Computed values

Q: What does r²SCAN + SOC give for InCrTaO$_{6}$ in P4$_{2}$nm?
A: The orbital moments (spins along c, Cr) is -0.028 μB.